Q: What does r2SCAN give for Ca6PtAg5 in Cmmm?
A: The volume is 24 Å³/atom.

Q: What does r²SCAN+U give for orthorhombic YCoO3?
A: The volume is 10 Å³/atom.

Task: estimate the r2SCAN result for Zr7Bi4 in C2/m.
Answer: volume 24 Å³/atom

Q: What does r2SCAN give for TbMn2Ge2 in I4/mmm?
A: The volume is 18 Å³/atom.

Q: What does r2SCAN give for Cu2CoTe3 in C2/m?
A: The volume is 22 Å³/atom.

Q: What does r2SCAN give for Fe3Ir in Immm?
A: The volume is 13 Å³/atom.

Q: What does r²SCAN+rVV10 give for Rb3Np2VS6 in C2/m?
A: The volume is 26 Å³/atom.

Task: estimate the r2SCAN result for NaLaGa4 in P-6m2.
Answer: volume 21 Å³/atom